At the GGA-PBEsol level, AlAuRu3B7 (Pm) shows a volume of 10.1 Å³/atom.
At the MACE-MPA-0 (machine-learned potential) level, Ti2YLaO6 (P4/mmm) shows a shear modulus (Hill average) of 77.52 GPa, a Young's modulus (Hill average) of 207.1 GPa, an elastic constant C11 of 354.3 GPa, an elastic constant C12 of 144.1 GPa, an elastic constant C13 of 133.1 GPa and an elastic constant C33 of 362.1 GPa.